DFT results

Q: What does r2SCAN+rVV10 give for pyridine on clean Al(111) (coverage 0.91 per nm², intact)?
A: The shortest N-Al bond length between adsorbate and surface is 2.08 Å and the largest C-N bond length change upon adsorption is 0.012 Å.

Q: What does rev-vdW-DF2 give for HNMe2 adsorbed on bare NiAl(110) (coverage 1.08 per nm², intact)?
A: The shortest N-Al bond length between adsorbate and surface is 2.13 Å.

Task: estimate the r2SCAN+rVV10 result for SiMe3(NHSiMe3) adsorbed on amorphous Al2O3 with 7.2 F per nm² (coverage 0.45 per nm², intact) (remark: one small patch, and a learned potential made the glass; the surface is metastable, as it has a lower form; a bond of the surface opens).
Answer: shortest N-Al bond length between adsorbate and surface 2.00 Å, largest Si-N bond length change upon adsorption 0.128 Å, largest N-H bond length change upon adsorption 0.022 Å and largest Si-C bond length change upon adsorption -0.015 Å